Computed values

Crystal & Symmetry & Theory & DOS within ~0.4 eV of E$_F$ [states/eV per atom] \\
\hline
strontium mercury palladium antimonide (Sr$_2$HgPd$_4$Sb$_3$) & P$\bar{4}$m2 & r²SCAN & 0.430 \\